Crystal	System	Functional	Remark	Result
amorphous In-Ga-Zn oxide (In:Ga:Zn = 2:3:1)	O atom (neighbours Ga at 1.82 Å (which has 4 O), Ga at 1.88 Å (4 O), In at 2.23 Å (6 O); 1.76 Å from the defect) at an O vacancy (charge +2; the missing O was bonded to 1 In and 2 Ga; nearest metals Ga at 1.9 Å, Ga at 2.3 Å, In at 2.5 Å, In at 3.0 Å and Ga at 3.2 Å), 1 eV broadening, energy scale calibrated to ZnO's measured peak	LAK with a full core hole on r²SCAN geometries	such values missed their lab check; a learned potential made the glass	onset energy of the oxygen K-edge NEXAFS spectrum at the 0.25 Mb level 532.54 eV; centre of gravity of the oxygen K-edge X-ray absorption spectrum over 528–548 eV 538.38 eV; oxygen K-edge absorption peak energy (1st of 4 peaks) 535.1 eV; energy of the 2nd of 4 maxima in the oxygen K-edge X-ray absorption spectrum 537.4 eV; energy position of peak 3 of 4 in the O K-edge absorption spectrum 540.6 eV; O K-edge XANES peak energy (peak 4 of 4) 546.8 eV
amorphous indium zinc oxide with an atomic In:Zn ratio of 2:1	O atom (neighbours Zn at 2.05 Å (which has 4 O), In at 2.06 Å (4 O), In at 2.16 Å (6 O), In at 2.24 Å (5 O)), quenched sample no. 1, free of defects, convolved with a 1 eV broadening function, energies calibrated on the observed peak of ZnO	r²SCAN with half a core hole	such values missed their lab check; a learned potential made the glass	onset energy of the oxygen K-edge NEXAFS spectrum at the 0.25 Mb level 531.43 eV; centre of gravity of the oxygen K-edge X-ray absorption spectrum over 528–548 eV 538.55 eV; oxygen K-edge absorption peak energy (1st of 3 peaks) 532.7 eV; energy of the 2nd of 3 maxima in the oxygen K-edge X-ray absorption spectrum 534.9 eV; energy position of peak 3 of 3 in the O K-edge absorption spectrum 538.4 eV
amorphous phase of In-Ga-Zn-O with 1:4:1 cation stoichiometry	O atom (neighbours Ga at 1.89 Å (which has 4 O), Ga at 1.89 Å (4 O), In at 2.27 Å (5 O), Zn at 2.43 Å (5 O)), quenched sample no. 2, free of defects, convolved with a 1 eV broadening function, energies calibrated on the observed peak of ZnO	r²SCAN with a full core hole	such values missed their lab check; a learned potential made the glass	onset energy of the oxygen K-edge NEXAFS spectrum at the 0.25 Mb level 532.72 eV; centre of gravity of the oxygen K-edge X-ray absorption spectrum over 528–548 eV 538.27 eV; O K-edge XAS peak position (only peak) 534.7 eV
amorphous phase of In-Ga-Zn-O with 2:1:1 cation stoichiometry	O atom (neighbours In at 2.01 Å (which has 4 O), In at 2.11 Å (6 O), In at 2.13 Å (6 O)), quenched sample no. 7, free of defects, convolved with a 1 eV broadening function, energies calibrated on the observed peak of ZnO	r²SCAN with a full core hole	such values missed their lab check; a learned potential made the glass	onset energy of the oxygen K-edge NEXAFS spectrum at the 0.25 Mb level 531.11 eV; centre of gravity of the oxygen K-edge X-ray absorption spectrum over 528–548 eV 538.59 eV; oxygen K-edge absorption peak energy (1st of 3 peaks) 532.8 eV; energy of the 2nd of 3 maxima in the oxygen K-edge X-ray absorption spectrum 535.9 eV; energy position of peak 3 of 3 in the O K-edge absorption spectrum 537.8 eV
amorphous gallium zinc oxide with an atomic Ga:Zn ratio of 1:1	O atom (neighbours Ga at 1.84 Å (which has 4 O), Ga at 1.85 Å (4 O), Ga at 2.01 Å (5 O)), quenched sample no. 2, free of defects, convolved with a 1 eV broadening function, energies calibrated on the observed peak of ZnO	LAK with a full core hole on r²SCAN geometries	such values missed their lab check; a learned potential made the glass	onset energy of the oxygen K-edge NEXAFS spectrum at the 0.25 Mb level 533.11 eV; centre of gravity of the oxygen K-edge X-ray absorption spectrum over 528–548 eV 538.81 eV; O K-edge XAS peak position (only peak) 534.9 eV
amorphous phase of In-Ga-Zn-O with 1:2:1 cation stoichiometry	O atom (neighbours Ga at 1.85 Å (which has 5 O), Ga at 1.87 Å (5 O), In at 2.11 Å (6 O)), quenched sample no. 7, free of defects, convolved with a 1 eV broadening function, energies calibrated on the observed peak of ZnO	LAK with a full core hole on r²SCAN geometries	such values missed their lab check; a learned potential made the glass	onset energy of the oxygen K-edge NEXAFS spectrum at the 0.25 Mb level 532.69 eV; centre of gravity of the oxygen K-edge X-ray absorption spectrum over 528–548 eV 539.05 eV; oxygen K-edge absorption peak energy (1st of 3 peaks) 534.5 eV; energy of the 2nd of 3 maxima in the oxygen K-edge X-ray absorption spectrum 538.4 eV; energy position of peak 3 of 3 in the O K-edge absorption spectrum 541.0 eV
amorphous gallium zinc oxide with an atomic Ga:Zn ratio of 2:1	O atom (neighbours Ga at 1.80 Å (which has 4 O), Zn at 1.92 Å (4 O), Zn at 1.93 Å (5 O)), quenched sample no. 2, free of defects, convolved with a 1 eV broadening function, energies calibrated on the observed peak of ZnO	r²SCAN with half a core hole	such values missed their lab check; a learned potential made the glass	onset energy of the oxygen K-edge NEXAFS spectrum at the 0.25 Mb level 532.22 eV; centre of gravity of the oxygen K-edge X-ray absorption spectrum over 528–548 eV 539.04 eV; oxygen K-edge absorption peak energy (1st of 2 peaks) 538.4 eV; energy of the 2nd of 2 maxima in the oxygen K-edge X-ray absorption spectrum 546.5 eV
amorphous InGaZnO4 of low density (5.53 g/cm³)	O atom (neighbours Zn at 1.89 Å (which has 4 O), Zn at 1.91 Å (4 O), In at 2.13 Å (6 O)), defect-free, quenched sample 8, 1 eV broadening, energy scale calibrated to ZnO's measured peak	LAK with a full core hole on r²SCAN geometries	such values missed their lab check; a learned potential made the glass	onset energy of the oxygen K-edge NEXAFS spectrum at the 0.25 Mb level 531.23 eV; centre of gravity of the oxygen K-edge X-ray absorption spectrum over 528–548 eV 538.02 eV; oxygen K-edge absorption peak energy (1st of 3 peaks) 533.5 eV; energy of the 2nd of 3 maxima in the oxygen K-edge X-ray absorption spectrum 535.8 eV; energy position of peak 3 of 3 in the O K-edge absorption spectrum 538.4 eV
amorphous Ga-Zn oxide (Ga:Zn = 5:1)	O atom (of a hydroxyl; neighbours Ga at 1.92 Å (which has 4 O), Ga at 1.95 Å (5 O); H at 0.993 Å; 0.99 Å from the defect) at interstitial H (charge +1; as a hydroxyl; nearest metals Ga at 2.3 Å, Ga at 2.4 Å, Ga at 2.7 Å, Ga at 2.9 Å and Ga at 3.0 Å), 1 eV broadening, energy scale calibrated to ZnO's measured peak	r²SCAN with a full core hole	such values missed their lab check; a learned potential made the glass	onset energy of the oxygen K-edge NEXAFS spectrum at the 0.25 Mb level 534.15 eV; centre of gravity of the oxygen K-edge X-ray absorption spectrum over 528–548 eV 539.58 eV; oxygen K-edge absorption peak energy (1st of 2 peaks) 535.8 eV; energy of the 2nd of 2 maxima in the oxygen K-edge X-ray absorption spectrum 538.4 eV
amorphous phase of In-Ga-Zn-O with 2:2:1 cation stoichiometry	O atom (neighbours Ga at 1.89 Å (which has 4 O), In at 2.13 Å (5 O), In at 2.27 Å (5 O), In at 2.32 Å (5 O)), quenched sample no. 7, free of defects, convolved with a 1 eV broadening function, energies calibrated on the observed peak of ZnO	LAK with a full core hole on r²SCAN geometries	such values missed their lab check; a learned potential made the glass	onset energy of the oxygen K-edge NEXAFS spectrum at the 0.25 Mb level 531.97 eV; centre of gravity of the oxygen K-edge X-ray absorption spectrum over 528–548 eV 538.50 eV; oxygen K-edge absorption peak energy (1st of 3 peaks) 533.8 eV; energy of the 2nd of 3 maxima in the oxygen K-edge X-ray absorption spectrum 538.1 eV; energy position of peak 3 of 3 in the O K-edge absorption spectrum 540.2 eV
amorphous indium gallium oxide with an atomic In:Ga ratio of 1:1	O atom (neighbours Ga at 1.89 Å (which has 4 O), Ga at 1.89 Å (4 O), Ga at 1.98 Å (5 O)), quenched sample no. 7, free of defects, convolved with a 1 eV broadening function, energies calibrated on the observed peak of ZnO	r²SCAN with a full core hole	such values missed their lab check; a learned potential made the glass	onset energy of the oxygen K-edge NEXAFS spectrum at the 0.25 Mb level 532.55 eV; centre of gravity of the oxygen K-edge X-ray absorption spectrum over 528–548 eV 538.51 eV; oxygen K-edge absorption peak energy (1st of 2 peaks) 535.3 eV; energy of the 2nd of 2 maxima in the oxygen K-edge X-ray absorption spectrum 540.0 eV
amorphous phase of In-Ga-Zn-O with 5:1:6 cation stoichiometry	O atom (neighbours Zn at 1.96 Å (which has 4 O), Zn at 1.98 Å (4 O), Zn at 2.01 Å (5 O), In at 2.13 Å (5 O)), quenched sample no. 6, free of defects, convolved with a 1 eV broadening function, energies calibrated on the observed peak of ZnO	r²SCAN with a full core hole	such values missed their lab check; a learned potential made the glass	onset energy of the oxygen K-edge NEXAFS spectrum at the 0.25 Mb level 532.12 eV; centre of gravity of the oxygen K-edge X-ray absorption spectrum over 528–548 eV 538.48 eV; oxygen K-edge absorption peak energy (1st of 3 peaks) 534.7 eV; energy of the 2nd of 3 maxima in the oxygen K-edge X-ray absorption spectrum 537.3 eV; energy position of peak 3 of 3 in the O K-edge absorption spectrum 544.5 eV
amorphous phase of In-Ga-Zn-O with 1:1:2 cation stoichiometry	O atom (neighbours Ga at 1.82 Å (which has 4 O), Zn at 1.95 Å (4 O), In at 2.11 Å (5 O)), quenched sample no. 5, free of defects, convolved with a 1 eV broadening function, energies calibrated on the observed peak of ZnO	r²SCAN with a full core hole	such values missed their lab check; a learned potential made the glass	onset energy of the oxygen K-edge NEXAFS spectrum at the 0.25 Mb level 531.93 eV; centre of gravity of the oxygen K-edge X-ray absorption spectrum over 528–548 eV 538.63 eV; oxygen K-edge absorption peak energy (1st of 3 peaks) 535.0 eV; energy of the 2nd of 3 maxima in the oxygen K-edge X-ray absorption spectrum 536.9 eV; energy position of peak 3 of 3 in the O K-edge absorption spectrum 545.4 eV
amorphous gallium zinc oxide with an atomic Ga:Zn ratio of 1:5	O atom (neighbours Ga at 1.83 Å (which has 4 O), Zn at 1.95 Å (4 O), Zn at 2.04 Å (4 O), Zn at 2.10 Å (5 O)), quenched sample no. 2, free of defects, convolved with a 1 eV broadening function, energies calibrated on the observed peak of ZnO	LAK with a full core hole on r²SCAN geometries	such values missed their lab check; a learned potential made the glass	onset energy of the oxygen K-edge NEXAFS spectrum at the 0.25 Mb level 532.35 eV; centre of gravity of the oxygen K-edge X-ray absorption spectrum over 528–548 eV 539.00 eV; oxygen K-edge absorption peak energy (1st of 4 peaks) 535.1 eV; energy of the 2nd of 4 maxima in the oxygen K-edge X-ray absorption spectrum 537.1 eV; energy position of peak 3 of 4 in the O K-edge absorption spectrum 542.4 eV; O K-edge XANES peak energy (peak 4 of 4) 546.1 eV
amorphous indium zinc oxide with an atomic In:Zn ratio of 1:2	O atom (neighbours Zn at 1.95 Å (which has 4 O), In at 2.02 Å (5 O), In at 2.04 Å (4 O); 2.39 Å from the defect) at an O vacancy (charge +2; the missing O was bonded to 3 In and 1 Zn; nearest metals In at 2.3 Å, Zn at 2.5 Å, In at 2.7 Å, In at 3.2 Å and In at 3.3 Å), broadened by 1 eV, energy scale aligned to the experimental peak of ZnO	LAK with a full core hole on r²SCAN geometries	such values missed their lab check; a learned potential made the glass	onset energy of the oxygen K-edge NEXAFS spectrum at the 0.25 Mb level 531.27 eV; centre of gravity of the oxygen K-edge X-ray absorption spectrum over 528–548 eV 538.29 eV; oxygen K-edge absorption peak energy (1st of 2 peaks) 532.9 eV; energy of the 2nd of 2 maxima in the oxygen K-edge X-ray absorption spectrum 536.4 eV
amorphous indium zinc oxide with an atomic In:Zn ratio of 1:5	O atom (neighbours Zn at 1.94 Å (which has 4 O), Zn at 1.94 Å (4 O), In at 2.06 Å (5 O)), quenched sample no. 6, free of defects, convolved with a 1 eV broadening function, energies calibrated on the observed peak of ZnO	LAK with a full core hole on r²SCAN geometries	such values missed their lab check; a learned potential made the glass	onset energy of the oxygen K-edge NEXAFS spectrum at the 0.25 Mb level 531.66 eV; centre of gravity of the oxygen K-edge X-ray absorption spectrum over 528–548 eV 538.16 eV; O K-edge XAS peak position (only peak) 535.8 eV
amorphous indium gallium oxide with an atomic In:Ga ratio of 2:1	O atom (neighbours Ga at 1.99 Å (which has 4 O), In at 2.16 Å (5 O), In at 2.20 Å (5 O), In at 2.28 Å (4 O); 3.99 Å from the defect) at an O vacancy (charge 0; the missing O was bonded to 3 In; nearest metals In at 1.7 Å, In at 2.0 Å, In at 2.2 Å, In at 3.2 Å and In at 3.3 Å), broadened by 1 eV, energy scale aligned to the experimental peak of ZnO	r²SCAN with a full core hole	such values missed their lab check; a learned potential made the glass	onset energy of the oxygen K-edge NEXAFS spectrum at the 0.25 Mb level 531.68 eV; centre of gravity of the oxygen K-edge X-ray absorption spectrum over 528–548 eV 538.15 eV; oxygen K-edge absorption peak energy (1st of 3 peaks) 533.9 eV; energy of the 2nd of 3 maxima in the oxygen K-edge X-ray absorption spectrum 535.9 eV; energy position of peak 3 of 3 in the O K-edge absorption spectrum 540.2 eV
amorphous indium gallium oxide with an atomic In:Ga ratio of 1:5	O atom (neighbours Ga at 1.85 Å (which has 5 O), Ga at 1.87 Å (4 O), In at 2.16 Å (5 O)), quenched sample no. 6, free of defects, convolved with a 1 eV broadening function, energies calibrated on the observed peak of ZnO	r²SCAN with a full core hole	such values missed their lab check; a learned potential made the glass	onset energy of the oxygen K-edge NEXAFS spectrum at the 0.25 Mb level 532.94 eV; centre of gravity of the oxygen K-edge X-ray absorption spectrum over 528–548 eV 538.69 eV; oxygen K-edge absorption peak energy (1st of 4 peaks) 534.6 eV; energy of the 2nd of 4 maxima in the oxygen K-edge X-ray absorption spectrum 537.0 eV; energy position of peak 3 of 4 in the O K-edge absorption spectrum 540.9 eV; O K-edge XANES peak energy (peak 4 of 4) 545.3 eV
amorphous phase of In-Ga-Zn-O with 2:1:2 cation stoichiometry	O atom (neighbours Zn at 1.96 Å (which has 5 O), Zn at 1.99 Å (5 O), In at 2.11 Å (6 O), In at 2.25 Å (6 O)), quenched sample no. 7, free of defects, convolved with a 1 eV broadening function, energies calibrated on the observed peak of ZnO	LAK with a full core hole on r²SCAN geometries	such values missed their lab check; a learned potential made the glass	onset energy of the oxygen K-edge NEXAFS spectrum at the 0.25 Mb level 531.89 eV; centre of gravity of the oxygen K-edge X-ray absorption spectrum over 528–548 eV 538.80 eV; oxygen K-edge absorption peak energy (1st of 4 peaks) 533.5 eV; energy of the 2nd of 4 maxima in the oxygen K-edge X-ray absorption spectrum 536.7 eV; energy position of peak 3 of 4 in the O K-edge absorption spectrum 538.7 eV; O K-edge XANES peak energy (peak 4 of 4) 545.9 eV
amorphous In2O3 (a-In2O3)	O atom (of a hydroxyl; neighbours In at 2.22 Å (which has 6 O), In at 2.25 Å (6 O), In at 2.27 Å (6 O); H at 0.985 Å; 0.98 Å from the defect) at interstitial H (charge +1; as a hydroxyl; nearest metals In at 2.4 Å, In at 2.7 Å, In at 2.8 Å, In at 2.9 Å and In at 3.7 Å), broadened by 1 eV, energy scale aligned to the experimental peak of ZnO	r²SCAN with half a core hole	such values missed their lab check; a learned potential made the glass	onset energy of the oxygen K-edge NEXAFS spectrum at the 0.25 Mb level 533.20 eV; centre of gravity of the oxygen K-edge X-ray absorption spectrum over 528–548 eV 539.90 eV; oxygen K-edge absorption peak energy (1st of 2 peaks) 537.1 eV; energy of the 2nd of 2 maxima in the oxygen K-edge X-ray absorption spectrum 540.1 eV
amorphous phase of In-Ga-Zn-O with 3:1:1 cation stoichiometry	O atom (neighbours In at 1.99 Å (which has 4 O), In at 2.12 Å (5 O), In at 2.13 Å (6 O)), quenched sample no. 6, free of defects, convolved with a 1 eV broadening function, energies calibrated on the observed peak of ZnO	r²SCAN with half a core hole	such values missed their lab check; a learned potential made the glass	onset energy of the oxygen K-edge NEXAFS spectrum at the 0.25 Mb level 531.07 eV; centre of gravity of the oxygen K-edge X-ray absorption spectrum over 528–548 eV 538.52 eV; oxygen K-edge absorption peak energy (1st of 3 peaks) 533.7 eV; energy of the 2nd of 3 maxima in the oxygen K-edge X-ray absorption spectrum 538.0 eV; energy position of peak 3 of 3 in the O K-edge absorption spectrum 545.2 eV
amorphous In-Ga-Zn oxide (In:Ga:Zn = 1:3:6)	O atom (neighbours Ga at 1.88 Å (which has 4 O), Zn at 2.00 Å (4 O), Zn at 2.04 Å (4 O), Zn at 2.10 Å (4 O)), defect-free, quenched sample 7, 1 eV broadening, energy scale calibrated to ZnO's measured peak	r²SCAN with half a core hole	such values missed their lab check; a learned potential made the glass	onset energy of the oxygen K-edge NEXAFS spectrum at the 0.25 Mb level 532.37 eV; centre of gravity of the oxygen K-edge X-ray absorption spectrum over 528–548 eV 538.87 eV; O K-edge XAS peak position (only peak) 536.9 eV
amorphous indium zinc oxide with an atomic In:Zn ratio of 5:1	O atom (neighbours Zn at 2.09 Å (which has 4 O), In at 2.11 Å (5 O), In at 2.16 Å (5 O), In at 2.21 Å (6 O)), quenched sample no. 6, free of defects, convolved with a 1 eV broadening function, energies calibrated on the observed peak of ZnO	r²SCAN with a full core hole	such values missed their lab check; a learned potential made the glass	onset energy of the oxygen K-edge NEXAFS spectrum at the 0.25 Mb level 531.82 eV; centre of gravity of the oxygen K-edge X-ray absorption spectrum over 528–548 eV 538.06 eV; oxygen K-edge absorption peak energy (1st of 3 peaks) 533.5 eV; energy of the 2nd of 3 maxima in the oxygen K-edge X-ray absorption spectrum 535.3 eV; energy position of peak 3 of 3 in the O K-edge absorption spectrum 536.9 eV
amorphous gallium zinc oxide with an atomic Ga:Zn ratio of 1:2	O atom (of a hydroxyl; neighbours Ga at 1.94 Å (which has 5 O), Ga at 2.03 Å (6 O), Zn at 2.10 Å (4 O); H at 0.973 Å; 0.97 Å from the defect) at interstitial H (charge +1; as a hydroxyl; nearest metals Ga at 2.5 Å, Zn at 2.6 Å, Zn at 2.7 Å, Ga at 2.8 Å and Zn at 3.0 Å), broadened by 1 eV, energy scale aligned to the experimental peak of ZnO	r²SCAN with half a core hole	such values missed their lab check; a learned potential made the glass; includes a lasting rearrangement of the glass	onset energy of the oxygen K-edge NEXAFS spectrum at the 0.25 Mb level 534.48 eV; centre of gravity of the oxygen K-edge X-ray absorption spectrum over 528–548 eV 540.72 eV; oxygen K-edge absorption peak energy (1st of 3 peaks) 536.9 eV; energy of the 2nd of 3 maxima in the oxygen K-edge X-ray absorption spectrum 541.2 eV; energy position of peak 3 of 3 in the O K-edge absorption spectrum 543.6 eV